Calculated properties

monoclinic CoFe (P21/m, monoclinic), (010) surface plane, thickness t = 9.9 Å; GGA-PBEsol; vacuum work function: 5.0 eV
orthorhombic V2NbTa2C5 (Immm, orthorhombic), (001) surface plane, thickness t = 15.3 Å; revPBE; vacuum work function: 3.6 eV